compound, symmetry, system, method, remark, result
Mg3Au2Ag2 intermetallic, #166, "(10-11) facet, 11.7 Å film", DFT (r2SCAN), -, work function Φ 3.69 eV
AuCuIn2Sn4 intermetallic, #156, -, SG4, -, density of electronic states g(E) within roughly 0.4 eV on either side of the Fermi level 0.463 states/eV per atom
V5RhPt4 intermetallic, #123, "(110) facet, 5.7 Å film", DFT (PBEsol), -, density of electronic states g(E) within roughly 0.2 eV on either side of the Fermi level 1.143 states/eV per atom
CrFeIr2, Pmm2, "W substituting for Cr, 1 in 8", OFR2, doubtful, density of electronic states g(E) within roughly 0.4 eV on either side of the Fermi level 0.877 states/eV per atom; spin polarisation in the vicinity of the Fermi level -12.89 %; total magnetic moment per cell 8.091 Bohr magnetons; largest on-site spin moment 2.634 Bohr magnetons
Al2NP, #26, "(110) facet, 15.1 Å film", r2SCAN+D3(BJ)-ATM, -, ionization potential (IP) 5.39 eV
Ni4CuAl5 intermetallic, #123, "(110) facet, 8.2 Å film", DFT (PBEsol), -, surface energy 1.67 J/m2
indium cobalt fluoride InCoF6, #148, "neutral fluorine-site vacancy, 32-atom cell", DFT (r2SCAN), -, spin polarisation in the vicinity of the Fermi level -100 %; total magnetic moment per cell 15 Bohr magnetons; largest on-site spin moment 3.186 Bohr magnetons
In5Ga2AsSb6, #8, "neutral gallium-site vacancy (next to 1 As and 3 Sb), 42-atom cell", DFT (r2SCAN), -, largest on-site spin moment 0.186 Bohr magnetons
Hf4C2SbAs, #187, "titanium-for-hafnium substitution (site 1 of 2), 1 in 16", BEEF-vdW, -, density of electronic states g(E) within roughly 0.4 eV on either side of the Fermi level 0.432 states/eV per atom
tantalum vanadium nitride TaVN, #156, "(11-20) facet, 6.0 Å film", DFT (PBEsol), -, density of electronic states g(E) within roughly 0.2 eV on either side of the Fermi level 0.878 states/eV per atom
Pd2Se3, -, "neutral Pd vacancy in a sheet, 20-atom cell", DFT (PBEsol), doubtful, total magnetic moment per cell 0.401 Bohr magnetons; largest on-site spin moment 0.050 Bohr magnetons
Au2ZnGa2 intermetallic, #194, -, rMS-RPBEl, -, density of electronic states g(E) within roughly 0.4 eV on either side of the Fermi level 0.351 states/eV per atom
tetragonal Cu2CdGeSe4, -, "tantalum-for-cadmium substitution, 1 in 4", DFT (LDA), doubtful: it includes the strain energy of another functional's geometry, substitution energy E_sub 1.33 eV
CsNaHgTe2, I-4m2, "(100) surface, 9.5 Å film", DFT (r2SCAN), -, CBM depth below vacuum 3.38 eV
Hf2TaC2N, P3m1, "(11-20) surface, 6.4 Å film", r2SCAN+SOC, -, work function Φ 3.53 eV
Mo2GaC MAX phase, #194, "tantalum-for-molybdenum substitution, 1 in 16", PET-OMat-S (machine-learned potential), -, substitution energy E_sub -0.82 eV